{"formula": "MgO", "case": "fluorine dopant on an oxygen site next to an interstitial hydrogen atom (F_O–H_i), charge +1, spin 1/2, about C3v symmetry, nucleus: Mg with 1 H at 2.00 Å and 6 O at 2.08 to 2.16 Å, 2.0 Å from the atom with the most spin", "xc": "DD-PBE0 on HSE06 geometries", "remark": "this charge is never the stable one; the isotropic part lacks core polarization", "isotropic ²⁵Mg hyperfine coupling a [MHz]": 3.64, "axial ²⁵Mg hyperfine coupling b (A∥ = a + 2b) [MHz]": -0.22}
{"formula": "beta-Ga2O3", "sg": "C2/m", "case": "carbon dopant on an oxygen site next to a magnesium dopant on a gallium site (CO–MgGa), charge +2, spin 1/2, on the O site with 3 Ga at a mean 1.91 Å and the Ga site with 6 O at a mean 2.00 Å, about C1 symmetry, nucleus: Mg with 5 O at 1.95 to 2.11 Å, part of the defect, 3.64 Å from the atom with the most spin", "xc": "HSE06 hybrid DFT", "remark": "the isotropic part lacks core polarization", "isotropic ²⁵Mg hyperfine coupling a [MHz]": -0.03, "axial ²⁵Mg hyperfine coupling b (A∥ = a + 2b) [MHz]": -0.14}
{"formula": "AlN", "case": "boron dopant on an aluminum site next to a magnesium dopant on an aluminum site (BAl–MgAl), charge +1, spin 1, about Cs symmetry, nucleus: Mg with 4 N at 1.99 to 2.35 Å, part of the defect, 2.88 Å from the atom with the most spin", "xc": "DD-PBE0 on HSE06 geometries", "remark": "the isotropic part lacks core polarization", "isotropic ²⁵Mg hyperfine coupling a [MHz]": 4.35, "axial ²⁵Mg hyperfine coupling b (A∥ = a + 2b) [MHz]": -0.76}
{"formula": "monoclinic HfO2", "sg": "P21/c", "case": "magnesium dopant on a hafnium site next to a silicon dopant on a hafnium site (MgHf–SiHf), charge -1, spin 1/2, about C1 symmetry, nucleus: Mg with 6 O at 2.06 to 2.30 Å, part of the defect, 3.1 Å from the atom with the most spin", "xc": "DD-PBE0 on HSE06 geometries", "remark": "this charge is never the stable one; the isotropic part lacks core polarization", "isotropic ²⁵Mg hyperfine coupling a [MHz]": 0.08, "axial ²⁵Mg hyperfine coupling b (A∥ = a + 2b) [MHz]": -0.12}